DFT results

| crystal | system | functional | remark | result |
|---|---|---|---|---|
| bare Ru(0001) | reaction HfCp(NMe2)3 → Hf(C5H5)(NMe2)2* + NMe2* (HfCp(NMe2)3 = (cyclopentadienyl)tris(dimethylamido)hafnium), 1.01 nm² cell | RPBE//r²SCAN+rVV10 | not checked against measurements | reaction energy (from the separated reactants to the adsorbed products) 1.63 eV |
| HCOOH* + Cl* → HCOO* + HCl* step on the (321) surface of Mo | - | RPBE//rev-vdW-DF2 | not checked against measurements | reaction energy (each species adsorbed separately) 1.31 eV |